Calculated properties

crystal, space group, system, theory, DOS within ~0.2 eV of EF [states/eV per atom]
cubic SrPtSi (strontium platinum silicide), P213, "(001)-oriented surface, 6.5 Å film", DFT (PBEsol), 0.445
Pt2CuAl6, I4/mmm, -, r2SCAN meta-GGA, 0.347
AuCu3-type MgPd3, -, "(111)-oriented surface, 4.5 Å film", DFT (PBE), 0.986
1T-tantalum disulfide, P-3m1, "isolated sheet, 1 layer", r2SCAN+D3(BJ), 0.522